Computed values

formula	space group	case	functional	result
Mo1 P1	-	thin (10-10)-oriented layer, ~8 Å thick, outermost P replaced by As	DFT-LDA	mean nearest-neighbour distance 2.380 Å; vertical distance between the top and bottom atoms 7.826 Å; substituent–host NN distance in the slab 2.586 Å
Ge4 Nb1 Ti1	No. 22	(110) face, 4.3 Å thick layer	r2SCAN meta-GGA	mean nearest-neighbour distance 2.605 Å; separation of the film's two opposite outermost atomic planes 3.026 Å; smallest interatomic separation 2.569 Å
CuSnO2	P4mm	sheet, 3 layers	PBE+D3(BJ)	mean nearest-neighbour distance 2.030 Å; vertical distance between the top and bottom atoms 9.953 Å; average layer-to-layer distance 4.213 Å
O3-NaCoO2	-	(11-20) face, 5.8 Å thick layer	r2SCAN meta-GGA	mean nearest-neighbour distance 1.958 Å; separation of the film's two opposite outermost atomic planes 4.901 Å; smallest interatomic separation 1.814 Å
Hf1 Mg1	No. 187	(11-20) face, 7.6 Å thick layer	DFT (PBE)	mean nearest-neighbour distance 2.950 Å; separation of the film's two opposite outermost atomic planes 6.234 Å; smallest interatomic separation 2.834 Å
Ag3O4	P21/c	(010) surface, 13.9 Å film	DFT (PBE)	mean nearest-neighbour distance 2.042 Å; separation of the film's two opposite outermost atomic planes 12.60 Å; smallest interatomic separation 1.995 Å
ordered Al0.5Ga0.5P	No. 156	(11-20) face, 7.8 Å thick layer	DFT (PBE)	mean nearest-neighbour distance 2.339 Å; separation of the film's two opposite outermost atomic planes 6.190 Å; smallest interatomic separation 2.314 Å
cubic SrF2	Fm-3m	(110) surface, 14.3 Å film	DFT (PBEsol)	mean nearest-neighbour distance 2.454 Å; separation of the film's two opposite outermost atomic planes 12.21 Å; smallest interatomic separation 2.392 Å
TiPdSi2	P21/m	(010) surface, 5.3 Å film	DFT (PBEsol)	mean nearest-neighbour distance 2.431 Å; separation of the film's two opposite outermost atomic planes 4.101 Å; smallest interatomic separation 2.331 Å
cubic V4GaS8	-	(001) face, 14.4 Å thick layer	DFT (PBEsol)	mean nearest-neighbour distance 2.268 Å; separation of the film's two opposite outermost atomic planes 12.26 Å; smallest interatomic separation 2.198 Å
N1 W1	No. 186	(10-10) face, 10.0 Å thick layer	DFT (PBEsol)	mean nearest-neighbour distance 1.986 Å; separation of the film's two opposite outermost atomic planes 8.691 Å; smallest interatomic separation 1.952 Å
ordered Ga0.8Al0.2P0.2As0.8	No. 44	(100) face, 6.0 Å thick layer	r2SCAN meta-GGA	mean nearest-neighbour distance 2.402 Å; separation of the film's two opposite outermost atomic planes 4.500 Å; smallest interatomic separation 2.323 Å
In1 N3 Sc2	No. 164	(10-10) face, 8.4 Å thick layer	DFT (PBEsol)	mean nearest-neighbour distance 2.079 Å; separation of the film's two opposite outermost atomic planes 7.241 Å; smallest interatomic separation 1.987 Å
Al6P4SbAs	Cm	(010) surface, 11.9 Å film	DFT (PBEsol)	mean nearest-neighbour distance 2.381 Å; separation of the film's two opposite outermost atomic planes 10.40 Å; smallest interatomic separation 2.330 Å
Ga2 In1 P2 Sb1	No. 156	(11-20) face, 6.1 Å thick layer	DFT (PBEsol)	mean nearest-neighbour distance 2.447 Å; separation of the film's two opposite outermost atomic planes 5.242 Å; smallest interatomic separation 2.332 Å
Al5 Mn2	No. 127	(100) face, 13.2 Å thick layer	DFT (PBE)	mean nearest-neighbour distance 2.598 Å; separation of the film's two opposite outermost atomic planes 12.61 Å; smallest interatomic separation 2.538 Å